compound & system & method & remark & result \\
\hline
acetic acid attack in water that cleaves the In–O bond of an In(OH)$_2$(H$_2$O)-OIn(OH)$_2$(H$_2$O) cluster used to model In$_2$O$_3$ & 3 additional explicit water molecules, 1 M etchant, pathway in which the metal first binds the incoming group & LC-ωPBE-D3(BJ)/SMD//B3LYP-D4 & this method missed its lab check; the metal has fewer neighbors than in many solids, so may react far more easily than its film; the metal may hold too few waters; ωB97M-V's barriers on metals are below measured ones; forms with a further bridge, which can be much lower, were left out & Gibbs energy barrier at 25 °C (largest rise from the reactants or any minimum reached first, even off the path) 41.8 kJ/mol; log10 of the Eyring rate per bond in s⁻¹ (25 °C, 1 mol/L of etchant) 5.5 \\
aqueous reaction in which a water molecule, assisted by HF, cleaves the Si-Cl bond of SiCl$_3$-Cl & 3 additional explicit water molecules, 1 M etchant, associative mechanism, second alternative to the lowest pathway found & PBE0-D3(BJ)/SMD//B3LYP-D4 & this method missed its lab check & Gibbs energy barrier at 25 °C (largest rise from the reactants or any minimum reached first) 62.0 kJ/mol \\
the aqueous cleavage of the Si-N bond of Si(OH)3-NH2 (a cluster model of silicon nitride) by water (helped by H2PO4⁻) & 3 further explicit waters, etchant at 1 mol/L, associative path & ωB97M-V/SMD//B3LYP-D4 & this method missed its lab check; ωB97M-V's Si-N barriers are far below those from measured etch rates & Gibbs energy barrier at 25 °C (largest rise from the reactants or any minimum reached first) 23.0 kJ/mol; log10 of the Eyring rate per bond in s⁻¹ (25 °C, 1 mol/L of etchant) 8.8; log10 of the second-order Eyring rate constant per bond in L mol⁻¹ s⁻¹ (25 °C, dilute limit) 8.8 \\
Si–O bond cleavage in Si(OH)$_3$-OB(OH)$_2$ (a borosilicate glass cluster model) by HF in aqueous solution & microsolvated by 3 extra waters, 1 mol/L etchant, associative route & ωB97M-V/SMD//B3LYP-D4 & this method missed its lab check & Gibbs energy barrier at 25 °C (largest rise from the reactants or any minimum reached first) 63.2 kJ/mol; log10 of the Eyring rate per bond in s⁻¹ (25 °C, 1 mol/L of etchant) 1.7; log10 of the second-order Eyring rate constant per bond in L mol⁻¹ s⁻¹ (25 °C, dilute limit) 1.7 \\
the aqueous cleavage of the Si-N bond of Si(OH)3-NH2 (a cluster model of silicon nitride) by F⁻ & 2 further explicit waters, etchant at 1 mol/L, associative path & PBE0-D3(BJ)/SMD//B3LYP-D4 & this method missed its lab check; ωB97M-V's Si-N barriers are far below those from measured etch rates & Gibbs energy barrier at 25 °C (largest rise from the reactants or any minimum reached first) 38.4 kJ/mol; log10 of the Eyring rate per bond in s⁻¹ (25 °C, 1 mol/L of etchant) 6.1 \\
aqueous oxidation of the Ge-H bond of GeH(GeH3)2-H (a cluster model of germanium) by H2O2 with NH3 & extra explicit H2O: 3, etchant: 1 M and preassociated, oxidation: single-step & ωB97M-V/C-PCM//B3LYP-D4 & this method missed its lab check; B3LYP-D4 and ωB97M-V disagree, so the saddle may be misplaced; probably too high, as this functional overestimates saddles with a long O-O bond; ωB97M-V's barriers for Ge and SiGe are far above those from measured etch rates & Gibbs energy barrier at 25 °C (largest rise from the reactants or any minimum reached first) 177.1 kJ/mol; log10 of the Eyring rate per bond in s⁻¹ (25 °C, 1 mol/L of preassociated etchant) -18.2 \\
Ge–O hydrolysis of SiGe oxide by liquid water (cluster model: GeF$_3$-OSiH$_3$) & associative reaction in pure water with 3 more waters included explicitly, alternative to the lowest route found & ωB97M-V/SMD//B3LYP-D4 & this method missed its lab check; rough, as a constrained structure stands in for a saddle & Gibbs energy barrier at 25 °C (largest rise from the reactants or any minimum reached first) 51.1 kJ/mol \\
rupture of the B–O bond of B(OH)$_2$-OSi(OH)$_3$ (a molecular model of borosilicate glass) by the HF$_2$⁻ anion in water & microsolvated by 3 extra waters, 1 mol/L etchant, associative route & PBE0-D3(BJ)/SMD//B3LYP-D4 & this method missed its lab check; a lower path may exist & Gibbs energy barrier at 25 °C (largest rise from the reactants or any minimum reached first) 40.2 kJ/mol; log10 of the Eyring rate per bond in s⁻¹ (25 °C, 1 mol/L of etchant) 5.7 \\
OH⁻-mediated Ge–Si bond scission in the SiGe model cluster Ge(SiH$_3$)$_2$(OH)-SiH$_3$ in water & with 3 extra explicit water molecules and 1 M etchant, via an associative route other than the lowest route identified & PBE0-D3(BJ)/SMD//B3LYP-D4 & this method missed its lab check; rough, as a constrained structure stands in for a saddle; ωB97M-V's barriers for Ge and SiGe are far above those from measured etch rates & Gibbs energy barrier at 25 °C (largest rise from the reactants or any minimum reached first) 90.6 kJ/mol \\
NH$_2$O⁻-induced Si–Si cleavage of Si(SiH$_3$)(OH)$_2$-SiH$_3$ in water (cluster model for Si) & microsolvated by 3 extra waters, 1 mol/L etchant, associative route & ωB97M-V/SMD//B3LYP-D4 & this method missed its lab check & Gibbs energy barrier at 25 °C (largest rise from the reactants or any minimum reached first) 32.2 kJ/mol; log10 of the Eyring rate per bond in s⁻¹ (25 °C, 1 mol/L of etchant) 7.2 \\
aqueous cleavage of the Ge-S bond of Ge(OH)3-SGeH3 (a cluster model of sulfur-passivated germanium) by HF & microsolvated by 3 extra waters, 1 mol/L etchant, associative route & LC-ωPBE-D3(BJ)/SMD//B3LYP-D4 & this method missed its lab check; a lower path may exist & Gibbs energy barrier at 25 °C (largest rise from the reactants or any minimum reached first) 79.7 kJ/mol; log10 of the Eyring rate per bond in s⁻¹ (25 °C, 1 mol/L of etchant) -1.2 \\
Si-Si oxidation in the Si(SiH$_3$)F$_2$-SiH$_3$ silicon cluster model by H$_2$SO$_5$(aq) & nonconcerted oxidation, 3 additional explicit H₂O, 1 M preformed etchant complex & ωB97M-V/C-PCM//B3LYP-D4 & this method missed its lab check & Gibbs energy barrier at 25 °C (largest rise from the reactants or any minimum reached first) 95.3 kJ/mol; log10 of the Eyring rate per bond in s⁻¹ (25 °C, 1 mol/L of preassociated etchant) -3.9 \\